formula & case & theory & remark & result \\
\hline
Si(100)-(2×1), with one Cl on each dimer atom & etch step Cl(g) → Cl (on its neighbour Si), with none of the surface's bonds parted (the first reaction of Cl• near the Si-Si back bond of (*O)(*Si)(*SiCl)SiCl; O inserted in one of its back bonds), 1.18 nm² cell & RPBE//r2SCAN+rVV10 & r2SCAN+rVV10 missed its lab check on barriers; another bond may react more easily; its electronic state is in doubt; semilocal DFT tends to lower or remove radicals' barriers; the etchant has already bound at the start; the path was followed in a higher electronic state; the saddle may be that of another motion & barrier height measured from the initial state of the reaction path 0.03 eV \\
NH2/NH-terminated β-Si3N4(0001) (6.0 NH2/nm², 6.0 NH/nm²) & etch step (*N)2(*NH)SiCl + H2O(g) → (*N)2(*NH)Si(OH) + HCl(g) (H2O replacing Cl), A_cell = 1.50 nm² & HSE06-D3(BJ)//r2SCAN+rVV10 with a CCSD(T) cluster correction & r2SCAN+rVV10 missed its lab check on barriers; the saddle may be that of another motion & ΔE‡ relative to the adsorbed reactants 1.92 eV; ETS (relative to separated reactants) 1.54 eV; reverse barrier from the adsorbed products 1.63 eV \\
a-SiO2 with a free-OH surface coverage of 1.4 groups/nm² & etch step (*O)2SiF2 + HF(g) + NH3(g) → (*O)SiF3 + *OH + NH3(g) (HF breaking the Si-O back bond, with NH3 as the proton's relay; once the site has reacted with 1 HF), Si site with initial bond lengths Si-F 1.58, 1.58 Å and Si-O 1.59, 1.60 Å, breaking the 1.60 Å bond, 1.45 nm² cell & rev-vdW-DF2//r2SCAN+rVV10 & r2SCAN+rVV10 missed its lab check on barriers; a better way to the gas may need less; a higher saddle may lie on the way; no saddle was found; one patch of a glass that a learned potential made; one site of one small amorphous model; the surface is metastable, as it has a lower form & forward barrier from the starting geometry of the path 1.10 eV \\
hydroxylated bixbyite In2O3(111) with 3.4×10¹⁴ cm⁻² bridging OH groups & reaction O-ZnMe* + H2O → O-Zn(OH)* + CH4 (co-reactant's ligand exchange; following O-H* + ZnMe2 → O-ZnMe* + CH4; the grafted Zn is bonded to one O and one OH of the surface), in-plane supercell area 1.78 nm² & rev-vdW-DF2//r2SCAN+rVV10 & r2SCAN+rVV10 missed its lab check on barriers & forward reaction barrier from the adsorbed state 1.45 eV; TS energy vs. separated reactants 0.50 eV; reverse barrier from the adsorbed products 0.94 eV \\
bare Au(111) facet & reaction NH3 → NH2* + H* (dissociative adsorption), in-plane supercell area 1.16 nm² & r2SCAN+rVV10 & this method missed its lab check on barriers & forward reaction barrier from the adsorbed state 2.17 eV; TS energy vs. separated reactants 1.50 eV; barrier for the reverse reaction 0.23 eV \\
adsorbate-free amorphous Al2O3 & etch step *AlCl2 + HCl(g) → *AlCl2-Cl + H (on 1 O) (HCl splitting its H-Cl bond; once the site has reacted with 2 HCl), at a site with one Al that starts bonded to O at 1.84, O at 1.87, O at 1.90, Cl at 2.12 and Cl at 2.39 Å, 1.11 nm² cell & r2SCAN+rVV10 & not checked against measurements; a barrierless path may exist; a higher saddle may lie on the way; a lower path may exist; one patch of a glass that a learned potential made & ΔE‡ relative to the adsorbed reactants 0.66 eV; ETS (relative to separated reactants) -0.12 eV; reverse activation barrier 0.69 eV \\
amorphous Si2N2O with 1.7 NH2, 3.4 OH and 3.4 NH per nm² & reaction NH2* + N2H4 → NHNH2* + NH3 (surface group's replacement), A_cell = 1.18 nm² & r2SCAN+rVV10 & not checked against measurements; its edge-sharing tetrahedra may be unusually reactive; one patch of a glass that a learned potential made & barrier height ΔE‡ referenced to the adsorbed reactant state 1.46 eV; energy of the transition state with respect to the infinitely separated reactants 0.48 eV; reverse barrier from the adsorbed products 1.09 eV \\
hydrogen-passivated Si0.5Ge0.5(100)-2×1 surface with a single H bonded to every dimer atom & etch step (*Ge)2(*SiH)Ge• + CH3Cl(g) → (*Ge)2(*SiH)GeCl + CH3(g) (the dangling bond taking Cl from CH3Cl), A_cell = 1.22 nm² & HSE06-D3(BJ)//r2SCAN+rVV10 with a ωB97M-V cluster correction & r2SCAN+rVV10 missed its lab check on barriers; one random arrangement of the alloy; semilocal DFT tends to lower or remove radicals' barriers & ΔE‡ relative to the adsorbed reactants 0.86 eV; ETS (relative to separated reactants) 0.58 eV; reverse barrier from the adsorbed products 0.65 eV; overall reaction barrier, taken as the greatest climb from any state to a later one on the energy profile including desorption 0.86 eV \\